Calculated properties

Within SCAN+rVV10, ordered Mg0.25Cd0.5Hg0.25Te (P-42m) is found to have an E_mix (ref. MgCd3Te4 and MgHg3Te4, both P-43m) of 2.479 meV/atom.